Simulation summary

r2SCAN+rVV10 predicts that CsP<sub>2</sub>S<sub>7</sub>Sb [C2] has a calculated smallest direct band-gap energy E<sub>g</sub>,dir of 2.39 eV and a calculated band gap including spin-orbit coupling of 2.19 eV.
r2SCAN+rVV10 predicts that Sc5SbTe4 [Immm] has an unscreened plasma frequency of 4.48 eV, an RMS Fermi velocity of 5.47 ×10⁵ m/s, a ρ<sub>0λ</sub> product of 14.0 ×10⁻¹⁶ Ω m², a minimum unscreened plasma frequency of 4.21 eV, a maximum Drude plasma frequency of 4.78 eV and a resistivity scaling figure of merit ρλ for the best axis of 12.4 ×10⁻¹⁶ Ω m².
DFT (r2SCAN) gives Ga<sub>4</sub>LaPd<sub>3</sub> [P4/mmm] a mean atomic volume of 18.9 Å^3/atom.
r2SCAN+rVV10 predicts that S<sub>2</sub>SnSr [Pmn2<sub>1</sub>] has a mean Bader effective charge Q<sub>B</sub> of Sr of 1.52 e, a mean Bader effective charge Q<sub>B</sub> of Sn of 1.02 e and a mean Bader effective charge Q<sub>B</sub> of S of -1.27 e.
DFT (r2SCAN) gives GaMgSn [P-1] a worst-axis ρ<sub>0λ</sub> of 19.9 ×10⁻¹⁶ Ω m².
DFT (r2SCAN) predicts that Al<sub>4</sub>GePt<sub>3</sub>Y<sub>2</sub> [P-4m2] has a real part of the relative permittivity at 633 nm of -4.9 and an Im(ε) at 633 nm of 17.
DFT (r2SCAN) gives BiPtGaO6 [P-31c] a bismuth 6s occupation number per atom of 1.2, a centre of gravity of the occupied Bi 6s states with respect to the Fermi energy of -9.72 eV, a bismuth 6p occupation number per atom of 1.1, a centre of gravity of the occupied Bi 6p states with respect to the Fermi energy of -5.13 eV, a platinum 5d occupation number per atom of 7.5 and a centre of gravity of the occupied Pt 5d states with respect to the Fermi energy of -4.10 eV.
r2SCAN+rVV10 gives AgCeRbSe<sub>3</sub> [Cmcm] a rubidium 4p occupation number per atom of 6.0, an occupied Rb 4p band centre relative to the VBM of -10.37 eV, a silver 4d occupation number per atom of 9.8, an occupied Ag 4d band centre relative to the VBM of -3.64 eV, a cerium 5d occupation number per atom of 2.2 and a cerium 4f occupation number per atom of 1.1.
DFT (r2SCAN) gives Tc<sub>2</sub>TiV [Fm-3m] a mean Bader effective charge Q<sub>B</sub> of Ti of 1.30 e, a mean Bader effective charge Q<sub>B</sub> of V of 0.93 e and a mean Bader effective charge Q<sub>B</sub> of Tc of -1.11 e.
r2SCAN+U gives F<sub>6</sub>MoNaZn [P-31c] a mean atomic spin moment of molybdenum including its induced spin density of 3 μ_B.
r2SCAN+rVV10 gives C<sub>9</sub>H<sub>9</sub>Br<sub>3</sub> [P-1] a shear modulus G of 5.5 GPa, a Young's modulus E of 14.3 GPa, a Poisson ratio (ν) of 0.31, a ρ of 2.45 g/cc, a hydrostatic bulk modulus of 12.2 GPa and a universal anisotropy of 8.0.
DFT (r2SCAN) gives Al<sub>4</sub>LaPd<sub>8</sub> [I4/mmm] (remark: metallic, and in good metals electrons carry most of the heat) a B/G of 2.88, a longitudinal speed of sound of 4.90 km/s, a sound velocity v<sub>T</sub> (shear mode) of 2.39 km/s, a Debye sound velocity v<sub>D</sub> of 2.68 km/s, a Debye temperature (Θ<sub>D</sub>) of 317 K and a minimum phonon thermal conductivity of 0.85 W m-1 K-1.
DFT (r2SCAN) gives MnNi<sub>5</sub>Rh<sub>4</sub> [C2/m] a formation enthalpy of -0.04 eV atom⁻¹.
r2SCAN shifted to the HSE06 gap predicts that GaSm4SbS9 [Aea2, no. 41] (remark: 4f levels left out) has a photon energy at which the direct absorption coefficient reaches 1 μm⁻¹ of 3.17 eV, a calculated excess of the optical onset over the energy gap of 0.09 eV, a photon energy at which the direct absorption coefficient reaches 10 μm⁻¹ of 3.35 eV, an α at 589 nm (direct transitions only) of 0.00 per μm and an ideal solar cell efficiency η (thickness L = 0.5 μm, direct absorption) of 3.0 %.
r2SCAN + SOC gives Ba<sub>2</sub>GeTe<sub>3</sub> [C2/c] a valence-band spin splitting Δ<sub>v</sub> of 0.00 meV, a spin-splitting parameter α of the valence band of 0.00 eV Å, a spin-splitting energy ΔE (CB) of 0.00 meV and a spin-splitting coefficient α for conduction electrons of 0.00 eV Å.
r2SCAN + SOC gives SrCd2As2 [P-3m1] an energy separation between the VBM and the split-off band of 0.28 eV, a valence-band spin splitting Δ<sub>v</sub> of 0.00 meV, a spin-splitting parameter α of the valence band of 0.00 eV Å, a spin-splitting energy ΔE (CB) of 0.00 meV and a spin-splitting coefficient α for conduction electrons of 0.00 eV Å.
DFT (r2SCAN) gives Cs<sub>3</sub>F<sub>8</sub>Te [I-42m] a largest sphere-integrated spin magnetic moment of 0.17 μ_B.
r2SCAN+U+rVV10 gives CrF<sub>6</sub>Y [C2/m] a Cr local moment of 2.39 μ_B.
r2SCAN+rVV10 gives Ir<sub>2</sub>Sb<sub>4</sub>Sr<sub>3</sub> [C2/m] a bare conduction-electron plasma energy E<sub>p</sub> of 2.45 eV, a lowest principal unscreened plasma frequency of 1.23 eV, a lowest plasmon energy ħω_pl of 13.62 eV, a solar absorptivity of the opaque material of 52 %, a T<sub>vis</sub> of a 10 nm film of 36 % and a spectral width of the hyperbolic regime of 0.00 eV.
DFT (r2SCAN) predicts that Cs<sub>2</sub>F<sub>6</sub>IrLi [Fm-3m] has a formation enthalpy of -2.52 eV atom⁻¹.
DFT (r2SCAN) predicts that Cu<sub>3</sub>ScTe<sub>3</sub> [R-3] has an elastic tensor component C<sub>15</sub> of -3.5 GPa.
DFT (r2SCAN) predicts that Fr2NaMnH6 [P-3m1] has a conduction-band effective mass of 1.60 m_e.
DFT (r2SCAN) predicts that IInO<sub>6</sub>Pb [P312] has a r2SCAN gap without SOC of 2.27 eV.
DFT (r2SCAN) predicts that AgBi<sub>2</sub>O<sub>6</sub>V [R3] has a calculated minimum direct band gap with spin-orbit coupling of 1.65 eV.
r2SCAN+U gives Br<sub>8</sub>K<sub>5</sub>U [I-4] a valence-band hole effective mass within the ab plane of 20 m_e.
DFT (r2SCAN) predicts that RhRuSc<sub>6</sub> [I4/mmm] has a magnetization of 0.22 T and a degree of spin polarisation at the Fermi energy of 65 %.
r2SCAN+rVV10 predicts that Rb2LaAcSe4 [P2/m] has a rubidium 4p occupation number per atom of 6.0, an occupied Rb 4p band centre relative to the VBM of -9.99 eV, a lanthanum 5d occupation number per atom of 1.7, a lanthanum 4f occupation number per atom of 0.2, an occupied La 4f band centre relative to the VBM of -0.51 eV and an actinium 6d occupation number per atom of 1.8.
hybrid DFT (HSE06) gives Ba7SeS5 [Cmcm] a calculated electronic band gap of 0.00 eV.
r2SCAN+rVV10 predicts that CrGeS<sub>3</sub> [R-3] has a B/G of 1.66, a longitudinal speed of sound of 4.52 km/s, a sound velocity v<sub>T</sub> (shear mode) of 2.61 km/s, a Debye sound velocity v<sub>D</sub> of 2.90 km/s, a Debye temperature (Θ<sub>D</sub>) of 321 K and a minimum phonon thermal conductivity of 0.75 W m-1 K-1.
r2SCAN+rVV10 shifted to the HSE06 gap predicts that BiBr<sub>6</sub>Cs<sub>2</sub>Ga [I4/m] has a calculated excess of the optical onset over the energy gap of 0.10 eV, a photon energy at which the direct absorption coefficient reaches 10 μm⁻¹ of 2.08 eV, an α at 589 nm (direct transitions only) of 11 per μm and an ideal solar cell efficiency η (thickness L = 0.5 μm, direct absorption) of 29.3 %.
DFT (r2SCAN) predicts that Fe<sub>2</sub>Ge<sub>2</sub>Pr [I4/mmm] has an Im ε<sub>inter</sub> at ħω = 0.5 eV of 29, an Im ε<sub>inter</sub> at ħω = 0.75 eV of 25, an Im ε<sub>inter</sub> at ħω = 1 eV of 28, an Im ε<sub>inter</sub> at ħω = 1.25 eV of 28, an Im ε<sub>inter</sub> at ħω = 1.5 eV of 21 and an Im ε<sub>inter</sub> at ħω = 2 eV of 13.
DFT (r2SCAN) predicts that Au<sub>4</sub>Ge<sub>2</sub>La<sub>3</sub> [C2/m] has a DOS at the Fermi level (SOC included) of 0.24 per eV per atom.